Computed values

Formula  Case  Method  Remark  Result
a free-standing (111) film of 6 cation layers cut from polar orthorhombic (Pca21) HfO2  polar axis c, 1×2 cell, with 2 × (OH⁻ added on the positive face and H⁺ added on the negative face), doped with 2 La for Hf and 1 O vacancy per 90 Å² cell, dopants in the outermost cation layer at the polarization's negative face  r2SCAN+rVV10  not checked against measurements; includes a lasting rearrangement of the host  mean effective coordination number of La 6.0; mean bond length of La 2.425 Å; mean Bader charge of La 2.19 e; shortest distance from La to La 7.18 Å; shortest distance from La to O vacancy 3.36 Å; mean change in the bond vectors far from the dopants 0.00 Å
free-standing TiO2 in the rutile structure (P42/mnm, (110) slab, thickness = 6 cation layers)  2 × 1 lateral supercell, no passivation, La_Ti ×1 and F_O ×1 per 38 Å² cell, dopants in the mid-slab layers  r2SCAN+rVV10  not checked against measurements  mean effective coordination number of La 5.4; mean bond length of La 2.302 Å; mean Bader charge of La 2.14 e; mean number of cations bound to F 2; mean bond length of F 2.060 Å; mean Bader charge of F -0.76 e
T-phase (P42/nmc) Hf0.5Zr0.5O2 (101) film with 6 layers of metal ions and vacuum on both sides  indexed on a 3.6 × 3.6 × 5.2 Å cell, Hf and Zr in alternate planes, bare, doped with 1 La for Hf and 1 F for O per 45 Å² cell, dopants in the second cation layer  r2SCAN+rVV10  not checked against measurements; includes a move of the F to the surface  mean effective coordination number of La 7.9; mean bond length of La 2.431 Å; mean Bader charge of La 2.15 e; mean number of cations bound to F 3; mean bond length of F 2.250 Å; mean Bader charge of F -0.80 e